{"formula": "o-hafnium oxide", "sg": "Pca2₁", "case": "Ta–Si defect pair (Ta_Hf–Si_Hf), charge -2, spin 1/2, about C1 symmetry, nucleus: Hf with 7 O at 2.03 to 2.25 Å, 3.48 Å from the atom with the most spin", "xc": "HSE06", "remark": "the electron may be partly the host's own", "net unpaired spin inside the atomic Voronoi polyhedron [electrons]": 0.002, "N_d↑ − N_d↓ in the atom's PAW sphere [electrons]": 0.002}
{"formula": "gallium nitride", "case": "Zn–Zn defect pair (Zn_Ga–Zn_Ga), charge 0, spin 1, about Cs symmetry, nucleus: Ga with 4 N at 1.93 to 1.95 Å, 1.93 Å from the atom with the most spin", "xc": "PBEsol on HSE06 geometries", "remark": "probably depends on the cell's size", "net unpaired spin inside the atomic Voronoi polyhedron [electrons]": 0.000}
{"formula": "silicon", "case": "Mn–Au defect pair (Mnᵢ–Au_Si), charge 0, spin 2, about Cs symmetry, nucleus: Si with 4 Si at 2.33 to 2.36 Å, 4.83 Å from the atom with the most spin, mean of 2 alike", "xc": "DD-PBE0 on HSE06 geometries", "remark": "sensitive to the k-mesh", "net unpaired spin inside the atomic Voronoi polyhedron [electrons]": 0.023}
{"formula": "gallium phosphide", "case": "vacancy–Te defect pair (V_P–Te_P), charge +1, spin 1/2, about C1 symmetry, nucleus: P with 4 Ga at 2.35 to 2.36 Å, 5.91 Å from the atom with the most spin", "xc": "DD-PBE0 on HSE06 geometries", "remark": "this charge is never the stable one", "net unpaired spin inside the atomic Voronoi polyhedron [electrons]": 0.032}
{"formula": "ordered Hf₀.₅Zr₀.₅O₂", "sg": "Pc", "case": "La–Al defect pair (La_Hf–Al_Hf), polar orthorhombic phase, Hf and Zr in alternate (001) planes, charge -1, spin 1/2, about C1 symmetry, nucleus: La with 8 O at 2.21 to 2.95 Å, part of the defect, 2.6 Å from the atom with the most spin", "xc": "PBEsol on HSE06 geometries", "remark": "this charge is never the stable one", "net unpaired spin inside the atomic Voronoi polyhedron [electrons]": 0.011}
{"formula": "cubic diamond (carbon)", "case": "vacancy–Sn defect pair (V_C–Sn_C), charge +1, spin 1/2, about C2h symmetry, nucleus: Sn with 6 C at 2.09 to 2.10 Å, part of the defect, 2.09 Å from the atom with the most spin", "xc": "DD-PBE0 on HSE06 geometries", "net unpaired spin inside the atomic Voronoi polyhedron [electrons]": 0.003}
{"formula": "α-alumina", "sg": "R3̄c", "case": "Zn–Y defect pair (Zn_Al–Y_Al), charge +1, spin 1, about C1 symmetry, nucleus: O with 2 Al at 1.89 to 1.91 Å, 1 Zn at 2.05 Å and 1 Y at 2.12 Å, 2.61 Å from the atom with the most spin", "xc": "r²SCAN on HSE06 geometries", "net unpaired spin inside the atomic Voronoi polyhedron [electrons]": 0.252}
{"formula": "zircon-type hafnium silicate", "case": "H–Y defect pair (Hᵢ–Y_Hf), charge -1, spin 1/2, about C1 symmetry, nucleus: Si with 4 O at 1.62 to 1.65 Å, 1.87 Å from the atom with the most spin", "xc": "HSE06", "remark": "this charge is never the stable one", "net unpaired spin inside the atomic Voronoi polyhedron [electrons]": 0.002, "N_s↑ − N_s↓ in the atom's PAW sphere [electrons]": -0.003, "p-orbital spin population in the atom's PAW sphere [electrons]": -0.003, "N_d↑ − N_d↓ in the atom's PAW sphere [electrons]": 0.005}
{"formula": "disilicon dinitride oxide", "sg": "Cmc2₁", "case": "substitutional Cr impurity at the Si site (Cr_Si), charge -2, spin 2, about C1 symmetry, nucleus: Si with 1 O at 1.63 Å and 3 N at 1.64 to 1.74 Å, 3.04 Å from the atom with the most spin", "xc": "DD-PBE0 on HSE06 geometries", "net unpaired spin inside the atomic Voronoi polyhedron [electrons]": 0.012}
{"formula": "4H-SiC", "sg": "P63mc", "case": "C on Si's site next to Mg on Si's site, 4H polytype, charge +1, spin 3/2, on the hexagonal site of Si and the quasi-cubic site of Si, about Cs symmetry, nucleus: Mg with 4 C at 2.13 to 2.24 Å, part of the defect, 3.02 Å from the atom with the most spin", "xc": "r²SCAN on HSE06 geometries", "net unpaired spin inside the atomic Voronoi polyhedron [electrons]": 0.091}
{"formula": "cubic yttrium oxide", "case": "N–Hf defect pair (N_O–Hf_Y), charge -1, spin 1/2, on the Y site with 6 O at a mean 2.28 Å, about C1 symmetry, nucleus: Y with 6 O at 2.24 to 2.36 Å, 3.8 Å from the atom with the most spin", "xc": "PBEsol on HSE06 geometries", "net unpaired spin inside the atomic Voronoi polyhedron [electrons]": 0.130}
{"formula": "zinc blende Si₀.₅Ge₀.₅", "case": "substitutional Mn impurity at the Si site (Mn_Si), an ordered alloy, charge +1, spin 1, about Td symmetry, nucleus: Si with 4 Ge at 2.40 Å, 5.55 Å from the atom with the most spin, mean of 6 alike", "xc": "DD-PBE0 on HSE06 geometries", "remark": "may be spin-contaminated", "net unpaired spin inside the atomic Voronoi polyhedron [electrons]": -0.001}
{"formula": "anatase TiO2", "sg": "I41/amd", "case": "Cr on Ti's site, charge +1, spin 1/2, about Cs symmetry, nucleus: Cr with 6 O at 1.63 to 2.07 Å, part of the defect and with the most spin", "xc": "DD-PBE0 on HSE06 geometries", "net unpaired spin inside the atomic Voronoi polyhedron [electrons]": 1.109}
{"formula": "β-gallium oxide", "sg": "C2/m", "case": "Ge–Fe defect pair (Ge_Ga–Fe_Ga), charge 0, spin 2, on the Ga site with 4 O at a mean 1.84 Å and the Ga site with 6 O at a mean 2.00 Å, about C1 symmetry, nucleus: O with 3 Ga at 1.84 to 2.02 Å and 1 Fe at 2.19 Å, 2.19 Å from the atom with the most spin", "xc": "r²SCAN on HSE06 geometries", "net unpaired spin inside the atomic Voronoi polyhedron [electrons]": 0.040}
{"formula": "beta-silicon nitride", "case": "Ir in an interstitial position (Irᵢ), charge +2, spin 1/2, about Ci symmetry, nucleus: Si with 4 N at 1.71 to 1.76 Å, 3.51 Å from the atom with the most spin, mean of 2 alike", "xc": "DD-PBE0 on HSE06 geometries", "net unpaired spin inside the atomic Voronoi polyhedron [electrons]": 0.003}
{"formula": "hexagonal lanthanum oxide", "case": "Hf–Hf defect pair (Hf_La–Hf_La), charge -1, spin 1/2, about C1 symmetry, nucleus: La with 7 O at 2.37 to 3.10 Å, with the most spin", "xc": "DD-PBE0 on HSE06 geometries", "remark": "this charge is never the stable one; the cell is far too small for this state", "net unpaired spin inside the atomic Voronoi polyhedron [electrons]": 0.136}
{"formula": "gallium arsenide", "case": "Ta in an interstitial position (Taᵢ), charge +1, spin 1, about C3v symmetry, nucleus: Ga with 4 As at 2.39 to 2.61 Å and 1 Ta at 2.52 Å, 2.52 Å from the atom with the most spin", "xc": "HSE06", "net unpaired spin inside the atomic Voronoi polyhedron [electrons]": 0.005, "N_s↑ − N_s↓ in the atom's PAW sphere [electrons]": -0.016, "p-orbital spin population in the atom's PAW sphere [electrons]": -0.014, "N_d↑ − N_d↓ in the atom's PAW sphere [electrons]": 0.010}
{"formula": "aluminum nitride", "case": "Si–Sc defect pair (Si_Al–Sc_Al), charge 0, spin 1/2, about C1 symmetry, nucleus: Al with 4 N at 1.87 to 1.90 Å, 5.32 Å from the atom with the most spin", "xc": "PBEsol on HSE06 geometries", "net unpaired spin inside the atomic Voronoi polyhedron [electrons]": 0.011}
{"formula": "alpha-quartz silica", "sg": "P3₂21", "case": "Hf–C defect pair (Hf_Si–C_Si), charge +1, spin 1/2, about C1 symmetry, nucleus: Si with 4 O at 1.59 to 1.68 Å, 1.68 Å from the atom with the most spin", "xc": "PBEsol on HSE06 geometries", "net unpaired spin inside the atomic Voronoi polyhedron [electrons]": -0.009}
{"formula": "monoclinic zirconia", "case": "O–Hf defect pair (Oᵢ–Hf_Zr), charge +1, spin 1/2, about C1 symmetry, nucleus: Zr with 8 O at 2.10 to 2.30 Å, 2.19 Å from the atom with the most spin", "xc": "HSE06", "remark": "this charge is never the stable one", "net unpaired spin inside the atomic Voronoi polyhedron [electrons]": -0.014, "N_s↑ − N_s↓ in the atom's PAW sphere [electrons]": -0.002, "p-orbital spin population in the atom's PAW sphere [electrons]": -0.001, "N_d↑ − N_d↓ in the atom's PAW sphere [electrons]": -0.010}
{"formula": "tetragonal SrTiO3", "sg": "I4/mcm", "case": "Os on Ti's site, charge +3, spin 1/2, about C1 symmetry, nucleus: Os with 6 O at 1.82 to 1.89 Å, part of the defect and with the most spin", "xc": "DD-PBE0 on HSE06 geometries", "remark": "some of the distortion may be the host's own", "net unpaired spin inside the atomic Voronoi polyhedron [electrons]": 0.577}
{"formula": "germanium", "case": "W on a lattice site (W_Ge), at the measured lattice, charge -1, spin 1/2, about D2d symmetry, nucleus: Ge with 4 Ge at 2.45 Å, 4.01 Å from the atom with the most spin, mean of 4 alike", "xc": "HSE06", "net unpaired spin inside the atomic Voronoi polyhedron [electrons]": 0.017, "N_s↑ − N_s↓ in the atom's PAW sphere [electrons]": 0.005, "p-orbital spin population in the atom's PAW sphere [electrons]": 0.009}